DFT results

crystal; system; theory; remark; E_ads (vs. ½ [AlMe2Cl]2) [eV]
AlMe2Cl adsorbed on GaN(0001), with three F for every four top Ga atoms; non-dissociative adsorption, θ = 0.95 nm⁻²; r2SCAN+rVV10; "not checked against measurements; the slab has an unscreened polarization field; at best metastable, as a reacted form is lower in r2SCAN+rVV10; a bond of the surface opens"; -2.55
AlMe2Cl adsorbed on amorphous HfO2 with 6.7 F per nm²; non-dissociative adsorption, θ = 0.84 nm⁻²; RPBE-D3//r2SCAN+rVV10; "not checked against measurements; one small patch, and a learned potential made the glass; the surface is metastable, as it has a lower form"; -1.04